Crystal; Symmetry; Theory; Result
NiAuZn; Cm; r²SCAN; "nearest neighbours (Ni–Zn) 2.48 Å; nearest neighbours (Ni–Au) 2.59 Å; nearest neighbours (Au–Zn) 2.62 Å"
MnSrC; No. 129; r²SCAN+rVV10; "nearest neighbours (Mn–C) 2.01 Å; nearest neighbours (Sr–C) 2.98 Å"